{"formula": "orthorhombic PbGe₂Se₃", "sg": "Cmcm", "xc": "r2SCAN+rVV10", "remark": "doubtful: the cell and its end members may not have kept one structure", "energy of mixing ΔE_mix (reference states: PbSe and GeSe, both in space group P63/mmc) [meV/atom]": 21.73}